Computed values

- TiSn₂S₆ in P3̄m1, No. 164: PET-OMat-S+D3(BJ) (machine-learned potential) lowest optical-branch frequency at the BZ center (negative for an imaginary mode) -47.83 cm^-1
- La₂Ag₂Ti₃O₁₀ in I4/mmm, No. 139: PBE+U (remark: doubtful) directional harmonic mean hole mass ⟨1/mh*⟩⁻¹ 1.413 mₑ
- WIr₃O₈ in C2/m, No. 12, under biaxial strain of -0.75% in the (100) plane: PBEsol longest center-to-vertex distance in the O coordination polyhedron 2.043 Å
- ordered WS₀.₅Se₁.₅ in P3̄m1, No. 164: GFN1-xTB (tight binding) V/N 18.3 Å³ per atom